Calculated properties

Q: What does rev-vdW-DF2//PBE0-D3(BJ) give for the gas-phase reaction Co(iPr-dad)2 → Co(iPr-dad) + iPr-dad (iPr-dad: 1,4-diisopropyl-1,4-diazabutadiene) (remark: not checked against measurements; a ground state's spin is unsure)?
A: The reaction enthalpy at 298 K is 308.3 kJ/mol.

Q: What does CCSD(T)//PBE0-D3(BJ) give for the gas-phase reaction Al(OEt)3 + H2O → Al(OH)(OEt)2 + EtOH (remark: not checked against measurements)?
A: The reaction enthalpy at 298 K is 0.0 kJ/mol.

Task: estimate the ωB97M-V//PBE0-D3(BJ) result for the gas-phase reaction B(OiPr)3 → BH(OiPr)2 + Me2CO (remark: not checked against measurements).
Answer: reaction enthalpy at 298 K 174.4 kJ/mol, Gibbs energy of reaction at 298 K and 1 bar 113 kJ/mol, Gibbs energy of reaction at 500 K and 1 bar 70 kJ/mol and Gibbs energy of reaction at 700 K and 1 bar 27 kJ/mol

Q: What does CCSD(T)//PBE0-D3(BJ) give for the gas-phase reaction InH2(SH) → InH + H2S (remark: not checked against measurements)?
A: The reaction enthalpy at 298 K is 84.9 kJ/mol.

Q: What does r²SCAN+rVV10//PBE0-D3(BJ) give for the gas-phase reaction WOF4 → WF4 + O (remark: not checked against measurements)?
A: The reaction enthalpy at 298 K is 727.6 kJ/mol.

Task: estimate the PBE0-D3(BJ) result for the gas-phase reaction Lu(OMe)3 → LuH(OMe)2 + HCHO (remark: not checked against measurements).
Answer: reaction enthalpy at 298 K 259.9 kJ/mol and reaction entropy at 298 K and 1 bar 147 J/(mol K)

Q: What does PW6B95-D3(BJ)//ωB97X-D3(BJ) give for the gas-phase reaction HfCpCl3 + cyclo[OSiH2OSiH2OSiH2OSiH2] → Hf(OSiH2OSiH2OSiH2OSiH2(cyclo[CHCHCHCHCH]))Cl3 (second reactant: a molecular model of a siloxane ring of four Si; surface modeled: silica) (remark: not checked against measurements; the new group bends back onto the metal, which a surface may not allow)?
A: The reaction enthalpy at 298 K is 59.2 kJ/mol.

Q: What does ωB97M-V//PBE0-D3(BJ) give for the gas-phase reaction GeH4 + H2O → GeH3(OH) + H2 (remark: not checked against measurements)?
A: The reaction enthalpy at 298 K is -0.8 kJ/mol, the Gibbs energy of reaction at 298 K and 1 bar is 0.0 kJ/mol, the Gibbs energy of reaction at 500 K and 1 bar is 0.0 kJ/mol and the Gibbs energy of reaction at 700 K and 1 bar is -1 kJ/mol.

Task: estimate the ωB97M(2)//PBE0-D3(BJ) result for the gas-phase reaction Ir(cod)Cp → Ir(cod) + Cp (cod: 1,5-cyclooctadiene) (remark: not checked against measurements).
Answer: reaction enthalpy at 298 K 515.6 kJ/mol

Task: estimate the PBE0-D3(BJ) result for the gas-phase reaction Nb(OiPr)5 + NH3 → Nb(NH2)(OiPr)4 + iPrOH (remark: not checked against measurements).
Answer: reaction enthalpy at 298 K 49.0 kJ/mol and reaction entropy at 298 K and 1 bar 30 J/(mol K)

Task: estimate the CCSD(T)//PBE0-D3(BJ) result for the gas-phase reaction Ni(CH2CHCH2)Cp → NiHCp + CH2CCH2 (remark: not checked against measurements; a large T1 diagnostic; the program warned about an electronic state).
Answer: reaction enthalpy at 298 K 330.9 kJ/mol

Task: estimate the RPBE//PBE0-D3(BJ) result for the gas-phase reaction BH2Br → BH2 + Br (remark: not checked against measurements).
Answer: reaction enthalpy at 298 K 423.0 kJ/mol

Task: estimate the ωB97M(2)//PBE0-D3(BJ) result for the gas-phase reaction AlFI2 → AlF + I2 (remark: not checked against measurements).
Answer: reaction enthalpy at 298 K 322.8 kJ/mol

Task: estimate the CCSD(T)//ωB97X-D3(BJ) result for the gas-phase reaction TaCl5 + H2O2 → Ta(OOH)Cl4 + HCl (remark: the same calculation in ωB97M-V missed its lab check on transition metals' reaction enthalpies).
Answer: reaction enthalpy at 298 K -26.6 kJ/mol

Q: What does PBE0-D3(BJ) give for the gas-phase reaction CH3OH → CH3 + OH?
A: The reaction enthalpy at 298 K is 375.5 kJ/mol and the reaction entropy at 298 K and 1 bar is 140 J/(mol K).

Q: What does PBE0-D3(BJ)//ωB97X-D3(BJ) give for the gas-phase reaction Ru(C2H5)Cp(CO)2 + Si(O)(OSiH3)3 → Ru(CH3CH)Cp(CO)2 + Si(OH)(OSiH3)3 (second reactant: a molecular model of a non-bridging oxygen, which is an Si-O radical; surface modeled: silica) (remark: not checked against measurements)?
A: The reaction enthalpy at 298 K is -105.8 kJ/mol.